Calculated properties

P2Se3Y4 in P-43m, no. 215 by PET-MAD-S 1.6 (machine-learned potential) => bulk modulus 48 GPa